Simulation summary

platinum diselenide (0001) on a hexagonal gallium nitride (10$\bar{1}$0) substrate, coincidence cell 3 / r2SCAN+rVV10 / shortest distance across 2.17 Å / interface dipole -0.0455 eV
Sc6Mg2N [Fm-3m] / r2SCAN / energy of formation -0.48 eV per atom
lithium bromide (100) on a Cu$_{2}$HgSiTe$_{4}$ (001) substrate / r2SCAN+rVV10 / work of separation 0.219 J/m² / shortest distance across 3.03 Å / interface dipole -0.369 eV
I4/mmm ZrH2(101) on Fm-3m MgO(100) / r2SCAN+rVV10 (remark: this method failed a lab check: work of separation) / work of separation 1.01 J/m²
titanium silicon carbide/indium arsenide (100) contact / r2SCAN with HSE06 band edges (remark: this method failed a lab check: a barrier's change between two contacts on one III–V crystal; this method failed a lab check: a barrier's change between two nitrides or other such compounds on Si or Ge) / electron barrier -0.520 eV / hole barrier 0.770 eV
calcium sulfate (001) on an aluminum nitride (10$\bar{1}$0) substrate / r2SCAN+rVV10 / work of separation 0.779 J/m² / shortest distance across 1.89 Å / interface dipole -0.598 eV
P42/mnm RuO2(100) on Pbcn AlTaO4(010) / r2SCAN+rVV10 / shortest distance across 1.81 Å / interface dipole -0.0585 eV
Fm-3m Al(100) on Fm-3m NaI(110), fit 4 / r2SCAN+rVV10 with HSE06 band edges (remark: this method failed a lab check: a barrier's change between two metals on one substrate) / electron barrier 2.16 eV / hole barrier 2.30 eV
β-MoTe$_{2}$ (001) on top of hexagonal cadmium sulfide (10$\bar{1}$0) / r2SCAN+rVV10 with HSE06 band edges (remark: this method failed a lab check: a barrier's change between two metals on one substrate) / electron barrier 0.492 eV / hole barrier 1.70 eV [measured: the interface of MoTe2 with CdS: valence band offset 0.9 eV (MoTe2's edge is the higher, CdS(0001) film on MoTe2(0001), photoemission)]
LaSBr [Pnma] / r2SCAN+rVV10 / volume 26.2 Å³ per atom
tetragonal lead titanate (210)/molybdenum trioxide (100) / r2SCAN+rVV10 with HSE06 band edges / valence offset (film less substrate) 2.81 eV / conduction offset (film less substrate) 2.47 eV
Pnma PdSi(101) on Fm-3m CaO(100) / r2SCAN+rVV10 (remark: this method failed a lab check: work of separation) / work of separation 0.973 J/m²